First-principles data

r2SCAN+U run on Mn3WO6 (R-3) finished: computed Kane energy of the transition across the least direct gap = 0.00 eV, computed height of the onset of absorption above the band gap = 0.24 eV, birefringence at 589 nm = 0.230, refractive index at 589 nm = 2.86
DFT-r2SCAN run on Be1 C2 Nb4 (P-3m1) finished: density = 7.23 g/cm³, energy above competing phases = 173 meV/atom, cohesive energy = 6.75 eV/atom, states at Fermi level = 0.34 per eV per atom
DFT-r2SCAN run on In1 Zn1 (P6_3/mmc) finished: shear modulus = 20 GPa, Young's modulus = 54 GPa
DFT-PBEsol run on Au3 Ca2 Ga2 (Cmcm), (010) face finished: surface energy = 0.94 J/m²
r2SCAN+U run on Mn1 O4 V1 (Pnma) finished: shear modulus = 39 GPa, Young's modulus = 101 GPa
DFT-HSE06 run on Mg6 S5 Te1 (C2/m) finished: computed least direct gap = 2.76 eV, computed band gap with spin-orbit coupling = 2.72 eV, density = 3.17 g/cm³, energy above competing phases = 63 meV/atom
HSE06 with independent particles, at long wavelengths run on Ge2 K1 O6 Sc1 (C2/c), wavelength: 589 finished: long-wave refractive index by independent particles on HSE06's bands = 1.73, long-wave birefringence by independent particles on HSE06's bands = 0.043
HSE06+D3 run on P2 Ru2 Th1 (Pnma) finished: net moment = 0.00 μB per atom